AlB2N2P (space group P3m1); HSE06 hybrid DFT; cell volume per atom: 9.4 Å³/atom
cubic Laves phase HoAl₂; MACE-MPA-0 (machine-learned potential) (remark: not the ground state); cell volume per atom: 20.2 Å³/atom
FePS₄ (space group C2/m, monoclinic); HSE06 hybrid DFT (remark: doubtful: the run may have ended in a false, metastable or unconverged electronic or spin state); largest single-site spin moment (m_max): 1.166 μ_B
Cd₃Hg₂Se₅ (space group Imm2, orthorhombic); GGA-PBEsol; heat of formation: -0.41 eV per atom
Pb₂YSbO₆ (space group Fm3̄m, cubic); GW (G₀W₀@r2SCAN); calculated minimum direct band gap: 2.995 eV; 50th-percentile optical transition energy: 6.503 eV
LaNd₂SnO (space group P4/mmm, tetragonal), +1% isotropic strain within the (001) plane; HISS (remark: doubtful: the cells may be in different spin or electronic states, so their differences needn't come from the stated change); largest single-site spin moment (m_max): 3.023 μ_B
Tl₂HgSnS₄ (space group C2, monoclinic); DFT-LDA; reciprocal of the direction-averaged inverse hole effective mass: 0.577 m_0
CdCu₂O₃ (space group Cmmm, orthorhombic); MACE-MPA-0 (machine-learned potential); min. optical phonon freq. at Γ (imag. as negative): -157.2 cm-1